Simulation summary

Q: What does r2SCAN+rVV10 give for Nb?
A: The formation energy is 0.00 eV/atom.

Q: What does VASP (r2SCAN) with the Fermi model give for diffused Ge junction (initial layer: 100 nm, Ga 4×10²⁰/cm³, substrate doping: Sb 1×10¹⁶/cm³, anneal: 0.055 s at 780 °C)?
A: The active dopant at the surface is 39.8 10¹⁹ cm⁻³.